Calculated properties

N12 gives the (001) facet of Y<sub>3</sub>Sc<sub>2</sub> (C2/c) (4.1-Å-thick slab) a near-Fermi-level density of states (DOS, window half-width ≈ 0.2 eV) of 2.441 states/eV per atom. HSE06 hybrid DFT predicts that the (11-20) facet of Ti<sub>2</sub>PdN (R-3m) (4.4-Å-thick slab) has a near-Fermi-level density of states (DOS, window half-width ≈ 0.2 eV) of 0.525 states/eV per atom. DFT-LDA gives the (001) facet of MgTi<sub>4</sub>O<sub>8</sub> (F-43m) (8.4-Å-thick slab) a near-Fermi-level density of states (DOS, window half-width ≈ 0.2 eV) of 0.461 states/eV per atom. r2SCAN meta-GGA gives a (101) film of RhSn2 (about 11 Å thick) a near-Fermi-level density of states (DOS, window half-width ≈ 0.2 eV) of 0.540 states/eV per atom. HSE06 hybrid DFT gives the (10-10) facet of Hf<sub>2</sub>Fe<sub>3</sub>Sn (P6<sub>3</sub>/mmc) (4.4-Å-thick slab) a near-Fermi-level density of states (DOS, window half-width ≈ 0.2 eV) of 0.399 states/eV per atom, a spin polarization near the Fermi level of 23.41 % and a largest on-site spin moment of 2.934 Bohr magnetons. DFT (PBEsol) predicts that the (101) surface of Y2CoAl4Ge2 (I4/mmm) (8.0 Å film) has a near-Fermi-level density of states (DOS, window half-width ≈ 0.2 eV) of 0.630 states/eV per atom. HSE06 hybrid DFT predicts that the (001) facet of SrMgZn (P4/nmm) (8.0-Å-thick slab) (remark: doubtful) has a near-Fermi-level density of states (DOS, window half-width ≈ 0.2 eV) of 0.683 states/eV per atom. DFT (PBEsol) predicts that the (001) facet of TiGe (Cmcm) (12.8-Å-thick slab) has a near-Fermi-level density of states (DOS, window half-width ≈ 0.2 eV) of 0.545 states/eV per atom. HSE06 hybrid DFT predicts that the (11-20) surface of BaPdGe2 (R-3m) (12.8 Å film) has a near-Fermi-level density of states (DOS, window half-width ≈ 0.2 eV) of 0.344 states/eV per atom. DFT (PBEsol) predicts that a (110) film of Mg4In3Ga2 (about 8 Å thick (on the ordered crystal's own axes), with Cd for the outermost In) has a near-Fermi-level density of states (DOS, window half-width ≈ 0.2 eV) of 0.382 states/eV per atom. r2SCAN+SOC gives the (001) surface of Y2GaTe (Cmcm) (8.2 Å film) a near-Fermi-level density of states (DOS, window half-width ≈ 0.2 eV) of 0.770 states/eV per atom. mBEEF predicts that Y<sub>2</sub>ZrAs<sub>3</sub> (I4/mmm) has a near-Fermi-level density of states (DOS, window half-width ≈ 0.2 eV) of 0.281 states/eV per atom. OFR2 predicts that LaRhPdP<sub>2</sub> (P4/nmm) has a near-Fermi-level density of states (DOS, window half-width ≈ 0.2 eV) of 0.394 states/eV per atom. r2SCAN meta-GGA predicts that the (100) facet of MgInAl (P4/nmm) (9.3-Å-thick slab) (remark: doubtful) has a near-Fermi-level density of states (DOS, window half-width ≈ 0.2 eV) of 0.404 states/eV per atom. r2SCAN meta-GGA predicts that TaAu2Cu (P4/mmm) has a near-Fermi-level density of states (DOS, window half-width ≈ 0.2 eV) of 0.504 states/eV per atom and an average v<sub>F</sub> of 6.757 10⁵ m/s. HSE06 hybrid DFT gives a (110) surface slab of CaScZnGa (≈7 Å thick, Ca → Ba substitution at the outermost Ca sites) a near-Fermi-level density of states (DOS, window half-width ≈ 0.2 eV) of 0.440 states/eV per atom. AM05 predicts that CaTaGe (P4/nmm) has a near-Fermi-level density of states (DOS, window half-width ≈ 0.2 eV) of 0.495 states/eV per atom. rMS-RPBEl predicts that the (111) facet of Fe (Fm-3m) (7.9-Å-thick slab) has a near-Fermi-level density of states (DOS, window half-width ≈ 0.2 eV) of 1.212 states/eV per atom and a spin polarization near the Fermi level of -72.41 %. optPBE-vdW predicts that the (11-20) facet of Mn<sub>3</sub>Fe<sub>3</sub>Co (R3m) (6.1-Å-thick slab) (remark: not the ground state; doubtful) has a near-Fermi-level density of states (DOS, window half-width ≈ 0.2 eV) of 1.274 states/eV per atom, a spin polarization near the Fermi level of -5.10 % and a largest on-site spin moment of 2.981 Bohr magnetons. HSE06 hybrid DFT predicts that the (100) surface of Ti2NiAl (I4/mmm) (8.2 Å film) has a near-Fermi-level density of states (DOS, window half-width ≈ 0.2 eV) of 0.575 states/eV per atom. HSE06 hybrid DFT gives a (101) surface slab of BaMg (≈12 Å thick, Ba → La substitution at the outermost Ba sites) a near-Fermi-level density of states (DOS, window half-width ≈ 0.2 eV) of 0.894 states/eV per atom. DFT-LDA predicts that Ca<sub>3</sub>Ni<sub>2</sub>Ga<sub>3</sub> (C2/m) has a near-Fermi-level density of states (DOS, window half-width ≈ 0.2 eV) of 0.507 states/eV per atom. DFT (PBEsol) predicts that the (10-10) facet of Nb<sub>2</sub>RuAl<sub>3</sub> (P6<sub>3</sub>/mmc) (4.5-Å-thick slab) has a near-Fermi-level density of states (DOS, window half-width ≈ 0.2 eV) of 0.593 states/eV per atom. HSE06 hybrid DFT gives a (100) surface slab of ZrIrSi (≈13 Å thick, Si → Sn substitution at the outermost Si sites) a near-Fermi-level density of states (DOS, window half-width ≈ 0.2 eV) of 0.535 states/eV per atom. DFT-LDA gives Ag<sub>8</sub>As (I4/mmm) a near-Fermi-level density of states (DOS, window half-width ≈ 0.2 eV) of 0.286 states/eV per atom. DFT (PBEsol) predicts that the (100) facet of SrIr<sub>2</sub>Si<sub>2</sub> (P4/nmm) (8.3-Å-thick slab) has a near-Fermi-level density of states (DOS, window half-width ≈ 0.2 eV) of 0.564 states/eV per atom. HSE12s+SOC predicts that the (100) facet of SrScPd<sub>2</sub>Al (I-4m2) (8.5-Å-thick slab) (remark: doubtful) has a near-Fermi-level density of states (DOS, window half-width ≈ 0.2 eV) of 0.635 states/eV per atom. mBEEF gives a (001) surface slab of SrNi<sub>2</sub>In<sub>2</sub> (about 10 Å thick, orientation given in the ordered crystal's axes, with aluminum in place of the outermost indium) a near-Fermi-level density of states (DOS, window half-width ≈ 0.2 eV) of 0.710 states/eV per atom. HISS gives the (11-20) surface of CaVGe3 (P63/mmc) (12.3 Å film) a near-Fermi-level density of states (DOS, window half-width ≈ 0.2 eV) of 0.326 states/eV per atom. DFT (PBEsol) gives the (110) facet of Mg<sub>2</sub>Rh (Cmcm) (12.4-Å-thick slab) a near-Fermi-level density of states (DOS, window half-width ≈ 0.2 eV) of 0.402 states/eV per atom. DFT-LDA gives the (110) surface of Ta2NbRu2Cu (P4mm) (4.3 Å film) a near-Fermi-level density of states (DOS, window half-width ≈ 0.2 eV) of 1.074 states/eV per atom. HSEsol predicts that the (11-20) facet of Pd<sub>2</sub>AsTe (P-6m2) (4.0-Å-thick slab) (remark: doubtful) has a near-Fermi-level density of states (DOS, window half-width ≈ 0.2 eV) of 0.579 states/eV per atom.